crystal & symmetry & functional & heat of formation [eV atom⁻¹] \\
\hline
Pt2InAs & Pmn21 & DFT-PBEsol & -0.4 \\
WSi3O8 & C2 & DFT-PBE & -2.4 \\